r2SCAN+D3(BJ)-ATM predicts that monoclinic MgZn3Hg2O6 (Pm) has an enthalpy of mixing ΔH_mix from the R-3m end members Zn2HgO3 and Mg2HgO3 of -0.767 meV per atom.